First-principles data

Formula  Case  Functional  Remark  Out-of-plane polarization in the film's middle as a share of the bulk's [%]
ferroelectric orthorhombic (Pca2_1) Hf0.5Zr0.5O2(111) sandwiched between short-circuited Rh(111) electrodes  6 cation planes thick, ordered alloy, fcc Rh strained to fit the film, abrupt single-domain model, polarization counted from cubic fluorite, with 1 O removed for each outermost cation at its top interface, polarized toward the top interface  r2SCAN+rVV10  not checked against measurements  78
wurtzite Al0.67Sc0.33N(0001) film sandwiched between Ti-terminated TiN(111) electrodes under short-circuit conditions  8 cation planes thick, ordered alloy with zigzag chains of the rarer cation, rock-salt TiN strained to fit the film, abrupt single-domain model, with Sc in place of all the outermost cations at its top interface, polarized away from the top interface  r2SCAN+rVV10  not checked against measurements; the electrode is strained by up to 5.6%; carriers spilled into the film in r2SCAN+rVV10, so barriers and fields reflect a pinned band edge, not the interface  112
ferroelectric Pca2_1 Hf0.5Zr0.5O2(001) film sandwiched between W(110) electrodes under short-circuit conditions  thickness 8 cation planes, ordered alloy, bcc W electrodes strained onto the film, abrupt single-domain, P with respect to cubic fluorite, top interface with its first electrode layer replaced by Pt, P directed toward the top  r2SCAN+rVV10  not checked against measurements; an electrode reconstructed  123
a shorted capacitor of polar (Pca21) Hf0.5Zr0.5O2 (001) between Mo(110) electrodes  8 cation planes thick, ordered alloy, bcc Mo strained to fit the film, abrupt single-domain model, polarization counted from cubic fluorite, with Mg in place of all the outermost cations and 1 O removed for each outermost cation at its top interface, polarized toward the top interface  r2SCAN+rVV10  not checked against measurements; the film became distorted at an interface  110
a shorted capacitor of wurtzite AlN (0001) between Ru(0001) electrodes  8 cation planes thick, hcp Ru strained to fit the film, abrupt single-domain model, with 1/3 N added for each outermost cation at its top interface, polarized toward the top interface  r2SCAN+rVV10  not checked against measurements  100